First-principles data

* amorphous SiO2 with 4.1 OH per nm², reaction O-H* + (O)2Si(OEt)2* → (O)3Si(OEt)* + EtOH (later ligand exchange; following O-H* + Si(OEt)4 → O-Si(OEt)3* + EtOH and then O-H* + O-Si(OEt)3* → (O)2Si(OEt)2* + EtOH; the grafted Si is bonded to two O of the surface), 1.45 nm² cell: r²SCAN+rVV10 (remark: may be largely strain; one patch of a glass that a learned potential made) Si-O bond length of the newly formed bond in the product 1.64 Å